DFT results

Sr2FeTaO6 (P4/mmm, No. 123) / PBEsol (remark: doubtful) / energy of formation: -2.69 eV per atom
InGaBi2 (P-4m2) / HSEsol / theoretical band gap: 0.00 eV
Ga2SeS, sheet, in-plane εxx = εyy = +1% / HSE06@PBE / theoretical band gap: 3.09 eV
HfZr3C2N2 (Cm, No. 8), +1.5% isotropic strain within the (100) plane / PBEsol / theoretical band gap: 0.00 eV
Ga2TeS (P-6m2, No. 187), -0.75% isotropic strain within the (0001) plane / PBE+D3(BJ) (remark: without LO-TO splitting) / top optical phonon: 314 cm⁻¹
CdHg2Se3 (P3m1, No. 156) / PBE (remark: doubtful: the k-mesh, or the interpolation on it, may be too coarse) / shear modulus (Hill average): 13.26 GPa / Young's modulus (Hill average): 36.12 GPa / elastic constant C11: 66.17 GPa / elastic constant C12: 35.29 GPa / elastic constant C44: 11.57 GPa / Poisson's ratio (Hill average): 0.361
C15 ScAl2 (Fd-3m), at 10 GPa / PBE (remark: without LO-TO splitting) / top optical phonon: 545 cm⁻¹
Al6P3As2Sb (P3m1) / PET-OMAD-S (machine-learned potential) / shear modulus (Hill average): 33.61 GPa / Young's modulus (Hill average): 87.01 GPa / elastic constant C11: 116.3 GPa / elastic constant C12: 53.77 GPa / elastic constant C13: 37.93 GPa / elastic constant C33: 143.2 GPa